With vdW-DF-C09, we obtain for the (010) surface of monoclinic N6RuTi3Zr2 (space group C2/m) (9.2 Å thick) a workfunction of 2.90 eV.
With HISS, we obtain for the (010) surface of orthorhombic Al5NiRh6 (space group Cmmm) (12.6 Å thick) (remark: doubtful) a workfunction of 4.74 eV.
With r²SCAN, we obtain for the (10-10) surface of hexagonal Ag3LaZn2 (space group P63/mmc) (11.8 Å thick) a workfunction of 3.89 eV.
With HSE, we obtain for the (100) surface of tetragonal InLa6Zn (space group I4/mmm) (7.9 Å thick) a workfunction of 2.90 eV.
With r²SCAN+D3(BJ)-ATM, we obtain for the (11-20) surface of hexagonal Na2Se4TaV (space group P-6m2) (8.6 Å thick) a workfunction of 4.30 eV.
With r²SCAN+SOC, we obtain for the (110) surface of cubic AlMoTiW (space group F-43m) (4.4 Å thick) a workfunction of 4.56 eV.
With BLYP, we obtain for the (100) surface of orthorhombic LaNNi2Sb (space group Cmcm) (3.8 Å thick) a workfunction of 2.49 eV.
Calculations on the (10-11) surface of rhombohedral Ga3Y (space group R-3m) (10.4 Å thick) with WC yield a workfunction of 3.64 eV.
Calculations on a neutral S vacancy (site 1 of 2) in a sheet of Sn2S3Te (36-atom cell) with GGA-PBEsol yield a workfunction of 5.06 eV.
Calculations on a (100) slab of MoTa7 (~9 Å slab cut parallel to {110} of the cubic parent structure, with Cr occupying the outermost Mo sites) with SG4 yield a workfunction of 4.65 eV.
Calculations on a (10-10) slab of AuCoSn4 (~8 Å slab cut parallel to {211} of the cubic parent structure, with Bi occupying the outermost Sn sites) with GGA-PBEsol (remark: doubtful: a label or description may not fit the structure that was computed) yield a workfunction of 4.26 eV.
With r²SCAN, we obtain for the (101) surface of tetragonal Ir3Si (space group I4/mcm) (4.4 Å thick) a workfunction of 5.14 eV.